DFT results

PBE+D3(BJ) run on hexagonal WMo2VSe8 (P-6m2) finished: a-axis length = 3.281 angstrom, length of lattice vector c = 25.25 angstrom, density = 7.469 g cm⁻³, mean nearest-neighbour (NN) spacing = 2.516 angstrom
PBEsol run on hexagonal HgS (P6_3mc) finished: a-axis length = 4.165 angstrom, length of lattice vector c = 13.60 angstrom, density = 7.565 g cm⁻³, mean nearest-neighbour (NN) spacing = 2.549 angstrom, shortest S nearest-neighbour distance = 2.549 angstrom, maximum first-shell S–neighbour separation r_max = 2.556 angstrom [experiment: HgS (phase not stated): density = 8.09 g/cm³]